Calculations on substitutional bismuth on the aluminum site in alpha-Al₂O₃ (R3̄c) (charge-neutral) with r²SCAN yield a distance of the bismuth atom from its nominal lattice position of 0.36 Å.